DFT results

Task: estimate the r2SCAN+rVV10 result for a surface Co atom (bonded to 9 Co, and to C of the adsorbate; level with the adsorbate-free surface's top heavy atom; one of 2 alike) beside intact adsorbed Mo(C6H6)2 on bare Co(0001) (coverage 1.19 per nm²) (remark: partly dissociated, with a bond stretched by over 18%).
Answer: Co-Co bond length (min) 2.38 Å, longest Co-Co bond distance 2.49 Å and Co(surface)-C(adsorbate) bond distance 2.32 Å